First-principles data

clean (111) surface of copper, surface Cu atom (bonded to 9 Cu, and to N of the adsorbate; 0.2 Å above the adsorbate-free surface's top heavy atom) beside intact adsorbed Ge(NMe2)4, surface concentration Γ = 1.14 nm⁻² by RPBE ΔSCF on r2SCAN+rVV10 geometries (remark: its lab check passed, but had no case like this) => Cu 2p3/2 binding energy (referenced to the Fermi level, calibrated to one measured line) 932.42 eV, Cu 2p3/2 binding energy shift relative to the substrate peak -0.39 eV